Calculated properties

perovskite SrIrO3 (Pnma), dilute Mn solute; DFT-r2SCAN (remark: it replaces Ir; with a chemical potential of 0.0 eV for the replaced atom); impurity solution energy relative to its pure element: -3.89 eV
YbAuIn (P-62m), dilute Cu solute; DFT-r2SCAN (remark: it replaces Au; with a chemical potential of -1.16 eV for the replaced atom); impurity solution energy relative to its pure element: -0.29 eV
Ti₅NiSb₃ (P6₃/mcm, #193), Al at infinite dilution; DFT-r2SCAN (remark: it replaces Ni; with a chemical potential of -0.71 eV for the replaced atom); impurity solution energy relative to its pure element: -0.86 eV
L10 MnPd (P4/mmm), dilute Al solute; DFT-r2SCAN (remark: it replaces Mn; with a chemical potential of -0.74 eV for the replaced atom); impurity solution energy relative to its pure element: -1.10 eV
CuAu-type NiPt, Ba at infinite dilution; DFT-r2SCAN (remark: it replaces Ni; with a chemical potential of -0.16 eV for the replaced atom); impurity solution energy relative to its pure element: 3.01 eV
Zr4Fe2N (Fd-3m), dilute Al solute; DFT-r2SCAN (remark: it replaces Fe; with a chemical potential of -0.3 eV for the replaced atom); impurity solution energy relative to its pure element: -1.12 eV
HfTe₃ (P2₁/m, #11), Ta at infinite dilution; r²SCAN+rVV10 (remark: it replaces Hf; with a chemical potential of -2.89 eV for the replaced atom); impurity solution energy relative to its pure element: -1.31 eV
tetragonal YSi₂, Zr at infinite dilution; DFT-r2SCAN (remark: it replaces Y; with a chemical potential of -1.93 eV for the replaced atom); impurity solution energy relative to its pure element: -0.85 eV